compound; case; theory; remark; average length of the stretching bonds [angstrom]
α-cristobalite SiO2(101) with 4.9 single silanols per nm²; "band of the O-H stretch of OH bonded to Si (the higher in wavenumber of 2 such; one mode per cell) at the reacting site after the step Y-O-H* + HfCl4 → Y-O-HfCl3* + HCl (earlier: YCp3 binds at O-H and loses Cp as CpH, then H2O replaces the grafted group's Cp with OH, releasing CpH (twice)), 1.6 nm² cell"; rev-vdW-DF2; "one OH had gained or lost an atom beforehand, which the equation doesn't show; the product may have lower forms"; 0.970